First-principles data

[ωB97M-V//ωB97X-D3(BJ)] gaseous thd, name: the neutral radical of the 2,2,6,6-tetramethyl-3,5-heptanedionato ligand: proportion of O 2p character in the vertically ionised molecular orbital = 65 %, proportion of C 2p character in the vertically ionised molecular orbital = 28 %, rms radius of the hole orbital for vertical ionization = 1.8 Å
[CCSD(T)//ωB97X-D3(BJ)] reaction PtOBr₂(g) → PtOBr(g) + Br(g) (remark: not checked against measurements; includes a large, rough spin-orbit shift; a ground state's spin is unsure): dissociation energy at 0 K = 1.62 eV
[optB88-vdW//rev-vdW-DF2] Al(acac)I2 adsorbed on Al/Ir-terminated IrAl(110), acac: acetylacetonate (remark: the same calculation in rev-vdW-DF2 missed its lab check; some starts fell apart, so it may be short-lived): adsorption energy, with more negative values meaning stronger binding = -2.31 eV, formation energy referenced to solid Al and gas-phase CH₄, H₂O, HI and H₂ = -1.30 eV
[r2SCAN-D4/SMD//B3LYP-D4] Si-N bond breaking in silicon nitride (modeled by the cluster Si(NH₂)₃-NHSiH₃) by an aqueous etchant of HF plus HCl, with 3 extra water molecules treated explicitly, 1 mol L⁻¹ preassembled etchant, via an associative pathway (remark: this method missed its lab check): ΔG(separated reactants → product complex) at 25 °C = -150.4 kJ mol⁻¹
[PBEsol on rescaled r2SCAN geometries] Os in P63/mmc, free-standing 1.19 nm thick (10-10) film, 10 atomic layers, both faces Os-terminated and cut 0.79 Å above the next layer, 300 K, current along [0001] (remark: not checked against measurements; functionals differ widely on its moments): G_ball/W (ΔEF = -0.2 eV) = 16.4 G₀/nm, G_ball/W (ΔEF = -0.1 eV) = 15.9 G₀/nm, G_ball/W (ΔEF = +0.1 eV) = 15.9 G₀/nm, G_ball/W (ΔEF = +0.2 eV) = 16.3 G₀/nm
[ωB97M-V/SMD//B3LYP-D4 with no outer waters] aqueous conversion of [Ni(NO3)2(H2O)4] (octahedral, triplet, ligand bound by 2 O) to [Ni(NO3)2(H2O)2] (octahedral, triplet, ligand bound by 4 O), balanced by liquid water; ligand, in any protonation state: nitrate (remark: not checked against measurements): standard ΔG at 25 °C = 12.7 kJ mol⁻¹
[HSE06] rhombohedral perovskite LaAlO₃, vacancy-vacancy pair (v_O–v_O), ground-state structure at each charge state q (remark: rough, as the host's stress is far from linear; the supercell may bias an open shell's anisotropy; not checked against measurements): formation energy change ΔE_form at the VBM for defect charge +1 and a -1.5% hydrostatic change in cell volume = -28 meV, formation energy change ΔE_form at the VBM for defect charge +1 and a +1.5% hydrostatic change in cell volume = 15 meV, ΔE_form (+2% biaxial strain, (001) plane, q = +1, EF at VBM) = 72 meV, formation enthalpy change of the defect in charge state +1 with uniaxial loading along [100] to -1% strain, preferred orientation, Fermi energy at the valence-band edge = 63 meV, formation enthalpy change of the defect in charge state +1 with uniaxial loading along [100] to +1% strain, preferred orientation, Fermi energy at the valence-band edge = 36 meV
[TASK] near-interface V_O, a-Al₂O₃ on bixbyite In₂O₃(001), 2.4 Å into the bixbyite In2O3 from interface 1, at a site bonded to 4 In (remark: one site in one model; shallow levels aren't counted): equilibrium charge state (EF at the VBM of bixbyite-phase In₂O₃) = 2 e, equilibrium charge state (EF at the CBM of bixbyite-type In₂O₃) = 0.00 e
[LDA] polar orthorhombic ZrO₂ (S.G. 29, Pca21), 3.12% O site vacancies, uncompensated, film orientation: (111), biaxial strain: 0%, cell: Zr₃₂O₆₂, single domain, long axis: 1, polarization direction (fluorite reference): 3 (remark: not checked against measurements): stiffness coefficient C44 = 86 GPa, stiffness coefficient C55 = 95 GPa, stiffness coefficient C66 = 131 GPa
[PBEsol ΔSCF on r2SCAN+rVV10 geometries] bare (010) surface of NiSi (space group Pnma, b < a and b < c), N atom (bonded to 2 H and N, and to Si of the surface) of intact adsorbed N2H4, 0.89 nm⁻² coverage (remark: its lab check passed, but had no case like this; the thin slab distorts; the surface is metastable, as it has a lower form; at best metastable, as a reacted form is lower): EB(N 1s) (EF = 0, calibrated to one experimental line) = 401.46 eV
[PBEsol on r2SCAN geometries] substitutional Sn on the Ta site in amorphous Ru₃₇Ta₃₇N₂₆, mean across local environments, one per site (remark: not checked against measurements; a learned potential made the glass; some hops differ from the host atom's; only 1 site gave a value; sites were chosen for an easy hop of the host's atom): dopant–vacancy pair binding energy, adjacent Ta vacancy, positive if attractive = 0.14 eV, excess activation energy of vacancy-mediated hopping over Ta's own (hop barrier difference less vacancy binding) = -0.88 eV
[B3LYP-D4/C-PCM] the aqueous cleavage of the Si-N bond of Si(NHSiH3)3-NH2 (a cluster model of silicon nitride) by HF with HCl, 3 further explicit waters, etchant at 1 mol/L, its parts already together, associative path (remark: this method missed its lab check; ωB97M-V's Si-N barriers are far below those from measured etch rates): Gibbs free energy increase at 25 °C between the two points that define the ωB97M-V barrier = 34.8 kJ mol⁻¹
[LAK on r2SCAN geometries] amorphous In-Ga oxide (In:Ga = 2:1), In atom (bonded to 5 O at 2.06 to 2.22 Å), defect-free, quenched sample 2 (remark: such values missed their lab check, which had only other elements; a learned potential made the glass): C_Q(¹¹⁵In) = 201 MHz
[DD-r2SCAN + one-dimensional multiphonon theory with HSE06 coupling] low quartz (SiO₂), nitrogen replacing oxygen, total magnetization (μB): 2 for q = +1, 1 for q = 0 (remark: such values missed their lab check badly, and real capture can be far faster): direct NMP hole capture cross section, 300 K, charge state 0 = 1.9e-18 cm²
[PBEsol] β-Si₃N₄(0001) functionalized with NH₂ at 6.0/nm² and NH at 6.0/nm², band of the antisymmetric N-H stretch of hydrogen-bonded NH2 bonded to Si (one mode per cell) at the reacting site after the step N-H* + HfCp(NMe2)3 → N-Hf(C5H5)(NMe2)2* + HNMe2, slab model with a cell area of 1.5 nm² (remark: such values missed their lab check in r2SCAN+rVV10; the product may have lower forms): wave number (harmonic) = 3430 1/cm
[HSE06] diffusion of the interstitial H along the Σ5 (210)[001] symmetric tilt grain boundary in diamond-cubic Si, defect charge -1 (remark: not checked against measurements; no finite-size charge correction): activation energy for migration along [001] = 0.78 eV, activation energy for migration along [12̄0] = 1.02 eV, lowest-direction migration energy relative to bulk = 0.32 eV
[r2SCAN-D4/SMD//B3LYP-D4 with 12 explicit outer waters] aqueous complexation reaction [Cr(H₂O)₆]3+ + C₂H₃N₃ = [Cr(C₂H₃N₃)(H₂O)₅]3+ + H₂O, ligand, in any protonation state: 1,2,4-triazole (remark: the same calculation in ωB97M-V/SMD missed its lab check; the method's mean absolute error on like measurements is 1.9 log units): log stability constant (log₁₀ K) at 25 °C = 3.7
[TASK] Si dangling bond back-bonded to three O atoms near the Si(001)/SiO₂ interface, model 3, 3.6 Å into the a-SiO₂ from interface 2 (remark: one site in one model; one charge is only metastable; the same calculation in HSE06 missed its lab check): Fermi energy relative to the Si VBM at which charge states +1 and 0 are equally stable = -0.31 eV, Fermi energy relative to the Si VBM at which charge states 0 and -1 are equally stable = 1.78 eV
[r2SCAN-D4//ωB97X-D3(BJ)] dissociative electron attachment to gas-phase CH₃CCl₃ yielding CH₃CCl₂⁻ + Cl, parent molecule: 1,1,1-trichloroethane (remark: not checked against measurements): thermochemical threshold Eth(0 K) = 1.85 eV
[HSE06 on r2SCAN geometries] Ga₂O₃ (amorphous), Ga atom (bonded to 4 O; 2.70 Å from the defect) at interstitial H (charge -1; as a hydroxyl; nearest metals Ga at 2.4 Å, Ga at 2.7 Å, Ga at 2.8 Å, Ga at 2.9 Å and Ga at 3.1 Å) (remark: such values missed their lab check; a learned potential made the glass; metals trap two of the electrons, and in HSE06 such forms are almost never as stable as charge +1; the sign means little, as η is near 1): ⁷¹Ga NMR quadrupolar coupling parameter C_Q = -30.4 MHz
[ωB97X-D3(BJ)] gaseous TaI2, name: tantalum diiodide (remark: a ground state's spin is unsure): harmonic vibrational wavenumber (mode 1 of 4, in increasing order) = 12 1/cm, harmonic vibrational wavenumber (mode 2 of 4, in increasing order) = 14 1/cm, harmonic vibrational wavenumber (mode 3 of 4, in increasing order) = 176 1/cm, harmonic vibrational wavenumber (mode 4 of 4, in increasing order) = 249 1/cm
[r2SCAN-D4//ωB97X-D3(BJ)] gas-phase dissociative ionization e⁻ + SiH2(OiPr) → SiH2 + OiPr⁺ (rearranged) + 2 e⁻ (remark: not checked against measurements): thermochemical threshold Eth(0 K) = 9.61 eV
[PBEsol on r2SCAN geometries] GaN in P6₃mc, Sc on Ga's site at the prismatic stacking fault on (11-20), shift vector 1/2[11̄01], supercell charge 0 (remark: not checked against measurements): segregation energy at the site closest to the fault plane (negative = bound) = -0.173 eV
[r2SCAN] low-density amorphous InGaZnO₄ (5.53 g/cm³), Ga atom (bonded to 4 O; 3.58 Å from the defect) at interstitial H (charge -1; as H on metal; nearest metals In at 1.8 Å, In at 2.3 Å, Ga at 3.2 Å, Zn at 3.5 Å and Ga at 3.5 Å) (remark: such values missed their lab check; a learned potential made the glass; usually not the lowest form at this charge): ⁷¹Ga NMR quadrupolar coupling parameter C_Q = -9.3 MHz, EFG asymmetry parameter η = 0.83